Calculated properties

Within PET-OMat-S (machine-learned potential), a neutral Zn vacancy (V_Zn) (next to 2 Pt and 1 Zn) in Y2PtZn3 [Pmm2] (24-atom cell, from the pure elements) is found to have a defect formation energy of 1.07 eV.
A neutral Al-on-As antisite (next to 1 Al and 3 In) in In3GaAl2As6 [Cm] (36-atom cell, from the pure elements) was studied in r2SCAN, where its defect formation energy equals 3.12 eV.